compound, system, method, remark, result
bare RuAl(110) surface, "surface Ru atom (bonded to 6 Al and 4 Ru, and to O of the adsorbate; level with the adsorbate-free surface's top heavy atom) beside reacted SiMe3(OMe) (split into C3H9OSi (on Al and Ru) and CH3 (on Al and Ru)), surface coverage 1.00 nm⁻²", PBEsol ΔSCF on r²SCAN+rVV10 geometries, "its lab check passed, but had no case like this; its calibration, in a metal, may not carry over; other products may be lower", "core-level Ru 3d5/2 binding energy (from the Fermi level, calibrated to one measured line) 278.66 eV"
bare Ru(0001), "surface Ru atom (bonded to 9 Ru, and to O of the adsorbate; 0.1 Å above the adsorbate-free surface's top heavy atom) beside the adsorbed product of the step MoOCl4 → MoOCl3* + Cl*, coverage 0.99 per nm²", PBEsol ΔSCF on r²SCAN+rVV10 geometries, "its lab check passed, but had no case like this; the product may have lower forms", "core-level Ru 3d5/2 binding energy (from the Fermi level, calibrated to one measured line) 279.95 eV; core-level Ru 3d5/2 binding-energy shift (relative to the substrate's own line) -0.05 eV"
hydroxylated m-HfO₂(1̄11) with terminal and bridging OH coverages of 2.3 and 2.3 nm⁻², "Ru atom (bonded to 7 C) of intact adsorbed tricarbonyl(2,3-dimethylbutadiene)ruthenium, surface coverage 0.76 nm⁻²", r²SCAN ΔSCF on r²SCAN+rVV10 geometries, "its lab check passed, but had no case like this; its calibration, in a metal, may not carry over; less sure for a transition metal in a compound", "core-level Ru 3d5/2 binding energy (from the vacuum level of the adsorbate-free surface, calibrated to one measured line) 287.48 eV"